NiSn8Zn(100) surface in C222, 12.9 Å thick film by PBE → mean distance to the nearest neighbour 2.679 Å, distance between the film's outermost nuclei 12.22 Å, shortest distance between two atoms 2.577 Å
Au3CuIn2(110) surface in P4mm, 5.0 Å thick film by PBEsol (remark: doubtful) → density of states within about 0.2 eV of the Fermi level 0.370 states/eV per atom
ScAlO3 perovskite in Pnma, (001) surface, 9.8 Å film by PBEsol → surface energy 1.82 J/m2
ordered Zr0.75Ti0.25N in P4/mmm, neutral Ti vacancy (V(Ti)), 32-atom supercell at +0.75% (001) epitaxial strain by PBE → density of states within about 0.4 eV of the Fermi level 0.337 states/eV per atom
ordered SrHf0.5Zr0.5N2 in C2/m by PBEsol (remark: without LO-TO splitting) → top optical phonon 595 cm-1
ordered Sn0.5Ge0.5O2 in Cmmm, Hf incorporated on the Ge sublattice (Hf(Ge)), sublattice concentration 1/4 by PBEsol → lattice constant a 6.578 Å, lattice constant b 6.605 Å, lattice constant c 3.091 Å, mean distance from the doped site to its 6 nearest neighbours 2.068 Å, change in volume per atom 3.824 %
GeN4SiSn in Pm, neutral Sn vacancy (V(Sn)) (site 1 of 2), relative to the pure elements, supercell of 28 atoms by PBE → defect formation energy 6.47 eV
InC in P63/mmc, (0001) surface, 10.0 Å film by r²SCAN → work function 4.27 eV
rhombohedral zinc indium sulfide in R3m, neutral S vacancy (V(S)) (next to 3 In and 1 Zn), relative to the pure elements, supercell of 28 atoms by r2SCAN+D3(BJ) → defect formation energy 2.27 eV
beryllium (Be) in P63/mmc by r²SCAN → density of states within about 0.2 eV of the Fermi level 0.064 states/eV per atom
TiSnSSe3 in Cm, sheet, 3 layers by PBE+D3(BJ) → cleavage energy 0.38 J/m2
platinum (Pt), (110)-oriented surface, 4.2 Å thick film by r2SCAN+rVV10 → work function 5.40 eV; vs lab value: work function = 5.35 eV (fcc, (110) face)